First-principles data

Crystal	Symmetry	Functional	Result
C13H15IO4	P1	r2SCAN+rVV10	mean atoms-in-molecules (AIM) basin volume for C 8.9 Å3; mean atoms-in-molecules (AIM) basin volume for H 6.1 Å3; mean atoms-in-molecules (AIM) basin volume for O 13.6 Å3; mean atoms-in-molecules (AIM) basin volume for I 45.7 Å3
NaNi2(SeO4)2(OH)·H2O	Cm, #8	r2SCAN+U	mean atoms-in-molecules (AIM) basin volume for Na 8.8 Å3; mean atoms-in-molecules (AIM) basin volume for Ni 8.9 Å3; mean atoms-in-molecules (AIM) basin volume for H 1.4 Å3; mean atoms-in-molecules (AIM) basin volume for Se 8.1 Å3; mean atoms-in-molecules (AIM) basin volume for O 14.2 Å3